DFT results

Sr(H2PO2)2 [C2/c]; derived from diffusion Monte Carlo on cohesion (with LDA's fixed nodes) and from the RPA on formation and cohesion (on r2SCAN's orbitals); cohesive-energy deficit in the random-phase approximation (RPA): 0.21 eV atom⁻¹
Sr(OH)Cl [P63mc]; derived from diffusion Monte Carlo on cohesion (with LDA's fixed nodes) and from the RPA on formation and cohesion (on r2SCAN's orbitals); cohesive-energy deficit in the random-phase approximation (RPA): 0.19 eV atom⁻¹
fluorite-type SrCl2 [Fm-3m]; derived from diffusion Monte Carlo on cohesion (with LDA's fixed nodes) and from the RPA on formation and cohesion (on r2SCAN's orbitals); cohesive-energy deficit in the random-phase approximation (RPA): 0.19 eV atom⁻¹
Sr2Mg(CO3)3 [P31c]; derived from diffusion Monte Carlo on cohesion (with LDA's fixed nodes) and from the RPA on formation and cohesion (on r2SCAN's orbitals); cohesive-energy deficit in the random-phase approximation (RPA): 0.28 eV atom⁻¹
Sb2Se5 [Fdd2]; derived from diffusion Monte Carlo on cohesion (with LDA's fixed nodes) and from the RPA on formation and cohesion (on r2SCAN's orbitals); cohesive-energy deficit in the random-phase approximation (RPA): 0.06 eV atom⁻¹
Ba8As5H [I-4, #82]; derived from diffusion Monte Carlo on cohesion (with LDA's fixed nodes) and from the RPA on formation and cohesion (on r2SCAN's orbitals); cohesive-energy deficit in the random-phase approximation (RPA): 0.07 eV atom⁻¹
Ca3BN3 [P4/mmm, #123]; derived from diffusion Monte Carlo on cohesion (with LDA's fixed nodes) and from the RPA on formation and cohesion (on r2SCAN's orbitals); cohesive-energy deficit in the random-phase approximation (RPA): 0.26 eV atom⁻¹
Mg5Se4S [Immm, #71]; derived from diffusion Monte Carlo on cohesion (with LDA's fixed nodes) and from the RPA on formation and cohesion (on r2SCAN's orbitals); cohesive-energy deficit in the random-phase approximation (RPA): 0.15 eV atom⁻¹